Simulation summary

Compound & Space group & System & Functional & Result & experiment \\
\hline
NbNi9Al2 & P4/mmm, #123 & - & GGA-PBEsol & lattice constant a 3.569 Å; lattice constant c 10.55 Å; density 8.336 g/cm³; mean distance to the nearest neighbour 2.487 Å & - \\
TaNb3O8 & Pmmm & +1.5% biaxial strain in the (001) plane & r²SCAN & lattice constant a 2.942 Å; lattice constant b 7.086 Å; lattice constant c 6.946 Å; density 6.741 g/cm³; mean distance to the nearest neighbour 2.028 Å; shortest distance from Ta to its first shell of neighbours 1.990 Å & - \\
MgCdHgSe3 & P3m1, #156 & - & r²SCAN & lattice constant a 4.312 Å; lattice constant c 10.51 Å; density 5.635 g/cm³; mean distance to the nearest neighbour 2.620 Å & - \\
CdZnO2 & P-4m2, #115 & - & GGA-PBE & lattice constant a 3.424 Å; lattice constant c 4.968 Å; density 5.981 g/cm³; mean distance to the nearest neighbour 2.069 Å; shortest distance from Cd to its first shell of neighbours 2.221 Å; longest distance from Cd to its first shell of neighbours 2.221 Å & - \\
Au2CuIn3Sn6 & P3m1, #156 & biaxial ε∥ = +0.8%, (0001) plane & GGA-PBEsol & lattice constant a 4.402 Å; lattice constant c 17.61 Å; density 8.507 g/cm³; mean distance to the nearest neighbour 2.823 Å; shortest distance from In to its first shell of neighbours 2.687 Å; longest distance from In to its first shell of neighbours 3.308 Å & - \\
HgZn5Se2Te4 & P3m1, #156 & - & GGA-PBEsol & lattice constant a 4.243 Å; lattice constant c 20.92 Å; density 6.086 g/cm³; mean distance to the nearest neighbour 2.555 Å & - \\
Ga3N2P & P3m1, #156 & - & GGA-PBEsol & lattice constant a 3.384 Å; lattice constant c 16.92 Å; density 5.308 g/cm³; mean distance to the nearest neighbour 2.013 Å & - \\
AuSi4 & Ccce, #68 & pressure: 10 GPa & GGA-PBEsol & lattice constant a 5.468 Å; lattice constant b 9.860 Å; lattice constant c 5.507 Å; density 6.920 g/cm³; mean distance to the nearest neighbour 2.387 Å; shortest distance from Si to its first shell of neighbours 2.359 Å & - \\
TaW3Ge2Si6 & Cm, #8 & - & GGA-PBEsol & lattice constant a 7.989 Å; lattice constant b 4.591 Å; lattice constant c 9.181 Å; density 10.32 g/cm³; mean distance to the nearest neighbour 2.614 Å; β of the conventional cell 90.00 ° & - \\
Nb2W2SSe7 & Pm, #6 & - & PBE+D3(BJ) & lattice constant a 5.777 Å; lattice constant b 3.339 Å; lattice constant c 12.54 Å; density 7.812 g/cm³; mean distance to the nearest neighbour 2.513 Å; β of the conventional cell 90.21 ° & - \\
TaW3S8 & Pmm2, #25 & pressure: 4 GPa & r2SCAN+D3(BJ) & lattice constant a 3.177 Å; lattice constant b 11.77 Å; lattice constant c 5.508 Å; density 7.975 g/cm³; mean distance to the nearest neighbour 2.401 Å; shortest distance from S to its first shell of neighbours 2.396 Å & - \\
Zr2NiZnGe2 & Immm, #71 & biaxial ε∥ = -2.4%, (010) plane & GGA-PBEsol & lattice constant a 3.624 Å; lattice constant b 3.905 Å; lattice constant c 13.21 Å; density 8.027 g/cm³; mean distance to the nearest neighbour 2.561 Å; shortest distance from Ni to its first shell of neighbours 2.460 Å & - \\
Ta2CN & Pmmm, #47 & ordered P4/mmm structure & GGA-PBE & lattice constant a 3.136 Å; lattice constant b 6.301 Å; lattice constant c 8.912 Å; density 14.63 g/cm³; mean distance to the nearest neighbour 2.223 Å & - \\
SnCd3Se2Te2 & P4mm, #99 & uniaxial strain ∥ [110]: -0.8% & rev-vdW-DF2 & lattice constant a 4.212 Å; lattice constant c 11.95 Å; density 6.805 g/cm³; mean distance to the nearest neighbour 2.888 Å; shortest distance from Se to its first shell of neighbours 2.828 Å; longest distance from Se to its first shell of neighbours 2.994 Å & - \\
CoMoGe2 & P21 & - & GGA-PBEsol & lattice constant a 4.816 Å; lattice constant b 4.712 Å; lattice constant c 4.843 Å; density 9.070 g/cm³; mean distance to the nearest neighbour 2.406 Å; β of the conventional cell 90.27 ° & - \\
cubic LaH2 & - & CaF2-type starting structure & GGA-PBEsol & lattice constant a 5.592 Å; density 5.354 g/cm³; mean distance to the nearest neighbour 2.421 Å; shortest distance from La to another atom 2.421 Å & a = 5.663 Å (fluorite), density 5.14 g/cm³ (fcc) \\